Calculations on BaSrTi$_{2}$O$_{6}$ in #99 (+3% (001) biaxial strain) with optB88-vdW (remark: doubtful) yield a hole eff. mass (directional harmonic avg.) of 1.234 m0.
Calculations on Cd$_{5}$SnS$_{2}$Se$_{4}$ in #156 with r2SCAN+D3(BJ) (remark: doubtful) yield a hole eff. mass (directional harmonic avg.) of 1.701 m0.